Simulation summary

* clean W(110) surface, reaction [C11H26NSi]* + Hf(NMe2)4 → NMe2* + [C11H26NSi]Hf(NMe2)3* (Hf(NMe2)4 = tetrakis(dimethylamido)hafnium) at a full inhibitor layer of (dimethylamino)dimethyl(octyl)silane (bound by SiMe2(nOct)(NMe2) → SiC11H26N* + CH3*; 1.3 per nm²), lateral cell area 1.48 nm², under 10 Pa of gas: transition-state theory on rev-vdW-DF2//r2SCAN+rVV10 (remark: not checked against measurements; from a constrained structure, not a true saddle; its electronic state is in doubt; with estimated vibrations) log k (base 10, k in s⁻¹) for the surface reaction from the adsorbed state at 250 °C -17.4
* amorphous MoO3 with 4.1 OH per nm² (a model of molybdenum's native oxide), carrying the product of O-H* + Ru(EtCp)2 → O-Ru(EtCp)* + EtCpH, reaction Ru(EtCp)* + H2 → RuH* + EtCpH, 1.46 nm² cell: r2SCAN+rVV10 (remark: not checked against measurements; one patch of a glass that a learned potential made) energy of the separated products relative to the separated reactants 2.25 eV
* amorphous HfO2 with 6.7 OH per 100 Å² of surface, reaction O-H* + Hf(NMe2)4 → O-Hf(NMe2)3* + HNMe2 (Hf(NMe2)4 = tetrakis(dimethylamido)hafnium) at a full inhibitor layer of 1-octanethiol (bound by OctSH + OH* → C8H17S* + H2O; 4.2 per nm²), less one molecule per cell,, simulation cell cross-section 1.19 nm²: r2SCAN+rVV10 (remark: an unconfirmed saddle; one patch of a glass that a learned potential made) d(H–N) of the reacting pair at the TS 1.43 Å, d(Hf–O) of the reacting pair at the TS 4.04 Å, d(O–H) of the reacting pair at the TS 1.11 Å, d(Hf–N) of the reacting pair at the TS 2.18 Å
* methylated amorphous SiO2 with 2.8 Si-CH3/nm² and 1.4 OH/nm² (model of SiOCH), reaction O-H* + Ru(EtCp)(NC4H4) → O-Ru(NC4H4)* + EtCpH (Ru(EtCp)(NC4H4) = (ethylcyclopentadienyl)(pyrrolyl)ruthenium), lateral cell area 1.45 nm², under 10 Pa of gas: transition-state theory on r2SCAN+rVV10 (remark: this method missed its lab check on sticking probabilities; a lower path may exist; one patch of a glass that a learned potential made; the product can fall back, so it assumes a further step that takes 1 s; the slab may have a lower form) base-10 logarithm of the per-site net rate in s⁻¹ at 150 °C, assuming no competing reactions -20.6, base-10 logarithm of the per-site net rate in s⁻¹ at 250 °C, assuming no competing reactions -17.6, base-10 logarithm of the per-site net rate in s⁻¹ at 350 °C, assuming no competing reactions -14.2, base-10 logarithm of the per-site net rate in s⁻¹ at 450 °C, assuming no competing reactions -11.8
* clean Cu(111) surface, bis(ethylcyclopentadienyl)ruthenium adsorbed on a full inhibitor layer of imidazole (bound by imidazole → C3H3N2* + ½ H2; 6.1 per nm²), less one molecule per cell,, simulation cell cross-section 1.48 nm²: r2SCAN+rVV10 minimum H(molecule)–C(inhibitor) distance 2.60 Å, z-position of the precursor Ru relative to the top heavy atom of the undisturbed layer 2.7 Å, net Bader charge on the adsorbed molecule -0.01 e
* bare Co(0001), reaction Hf(OiPr)4 → Hf(OiPr)3* + OiPr* (Hf(OiPr)4 = tetraisopropoxohafnium), 1.47 nm² cell: optB88-vdW//r2SCAN+rVV10 (remark: r2SCAN+rVV10 missed its lab check on barriers) energy barrier with respect to the adsorbed state 0.51 eV, transition-state energy referenced to the reactants at infinite separation -1.73 eV
* clean Ru(0001) surface, reaction [C2H3O2]* + Ru(acac)3 → acac* + [C2H3O2]Ru(acac)2* (Ru(acac)3 = tris(acetylacetonato)ruthenium) at a full inhibitor layer of acetic acid (bound by AcOH → C2H3O2* + ½ H2; 7.6 per nm²), less one molecule per cell,, lateral cell area 1.57 nm², under 10 Pa of gas: transition-state theory on r2SCAN+rVV10 (remark: not checked against measurements; from a constrained structure, not a true saddle; its electronic state is in doubt; the final products' energy is unknown; with estimated vibrations) base-10 logarithm of the per-site net rate in s⁻¹ at 150 °C, assuming no competing reactions -61.1, base-10 logarithm of the per-site net rate in s⁻¹ at 250 °C, assuming no competing reactions -50.8, base-10 logarithm of the per-site net rate in s⁻¹ at 350 °C, assuming no competing reactions -43.8
* TiN (100), bare, reaction C2F3O2* → CF3* + CO2 at a full inhibitor layer of CF3COOH (bound by CF3COOH → C2O2F3* + ½ H2; 5.6 per nm²), simulation cell cross-section 1.78 nm²: transition-state theory on r2SCAN+rVV10 (remark: this method missed its lab check on layers' densities and losses; a higher saddle may lie on the way; faster ways of decomposing weren't searched; the loss may only thin the layer; with estimated vibrations) base-10 logarithm of the per-site net rate in s⁻¹ at 150 °C, assuming no competing reactions -22.3, base-10 logarithm of the per-site net rate in s⁻¹ at 250 °C, assuming no competing reactions -15.5, base-10 logarithm of the per-site net rate in s⁻¹ at 350 °C, assuming no competing reactions -10.9, base-10 logarithm of the per-site net rate in s⁻¹ at 450 °C, assuming no competing reactions -7.5
* disordered RuO2 layer on Ru(0001), with 3.8 OH per nm² (a model of ruthenium's native oxide), reaction hexyne → C6H10* (in which the surface's O-H bond parts; hexyne = 3-hexyne), 1.57 nm² cell, gas at 10 Pa: transition-state theory on optB88-vdW//r2SCAN+rVV10 (remark: r2SCAN+rVV10 missed its lab check on sticking probabilities; its electronic state is in doubt; one patch of a glass that a learned potential made; the saddle covers only part of the step) base-10 logarithm of the per-site net rate in s⁻¹ at 150 °C, assuming no competing reactions 3.0, base-10 logarithm of the per-site net rate in s⁻¹ at 250 °C, assuming no competing reactions 2.3, base-10 logarithm of the per-site net rate in s⁻¹ at 350 °C, assuming no competing reactions 1.8, base-10 logarithm of the per-site net rate in s⁻¹ at 450 °C, assuming no competing reactions 1.4
* amorphous Al2O3 with 7.2 OH per 100 Å² of surface, full inhibitor layer of (3-aminopropyl)triethoxysilane (bound by APTES + H* → SiC7H18NO2* + C2H6O), supercell area 1.11 nm², surface density 0.9 molecules per nm²: r2SCAN+rVV10 (remark: one more molecule would fit; one patch of a glass that a learned potential made; the slab has a lower form) fraction of surface area covered by the molecules' vdW spheres 0.58, largest pinhole diameter 5.1 Å, average height of each molecule's highest atom above the surface 3.6 Å